crystal; system; functional; remark; stable charge state with the Fermi level at the VBM of orthorhombic HfO2 [e]; preferred charge state with EF at the bottom of the conduction band of orthorhombic HfO2 [e]
interstitial-type O defect near the interface of an orthorhombic HfO2(100) layer on non-crystalline SiO2; 1.2 Å from interface 1 in a-SiO2, bonded to 2 O for q = +2 and to 1 Hf + 1 Si for q = -2; DFT (r2SCAN); "one site in one model; shallow levels aren't counted; includes a wider rearrangement of the stack; the defect moves or rebonds away from this site; its depth differs with its charge"; 1; -2